{"compound": "wurtzite AlN", "space_group": "P63mc", "system": "Ga on Al's site next to a vacancy of Al, charge -2, spin 1/2, about Cs symmetry, nucleus: Al with 4 N at 1.88 to 1.90 Å, 4.6 Å from the atom with the most spin, mean of 2 alike", "method": "r2SCAN on HSE06 geometries", "quadrupole coupling constant CQ(²⁷Al) [MHz]": 2.11, "net spin within the atom's Voronoi cell [electrons]": 0.003}
{"compound": "α-aluminum oxide", "space_group": "No. 167", "system": "Ca_Al, charge +2, spin 3/2, about C3 symmetry, nucleus: Al with 6 O at 1.80 to 2.04 Å, 2.0 Å from the atom with the most spin, mean of 3 alike", "method": "PBEsol on HSE06 geometries", "remark": "the ground state is unsure", "quadrupole coupling constant CQ(²⁷Al) [MHz]": 5.12, "net spin within the atom's Voronoi cell [electrons]": -0.004}